{"formula": "a-InGaZnO4 at a low density of 5.53 g/cm³", "case": "O atom (bonded to 2 In and 1 Ga; to 3 In and 1 Ga without the defect; 2.33 Å from the defect) at interstitial H (charge -1; as a hydroxyl; nearest metals Zn at 2.4 Å, Ga at 2.5 Å, In at 2.5 Å, In at 2.8 Å and Ga at 3.2 Å)", "xc": "DFT-r2SCAN", "remark": "not checked against measurements; a learned potential made the glass; metals trap two of the electrons, and in HSE06 such forms are almost never as stable as charge +1; includes a lasting rearrangement of the glass; without the cell's charged background, about 0.2 eV higher per unit of positive charge; with the core hole its sign may differ", "ΔEB(O 1s, initial state) with respect to the pristine-film O average [eV]": -0.14, "O 1s binding energy shift without final-state effects, relative to the same atom in the absence of the defect [eV]": -0.14}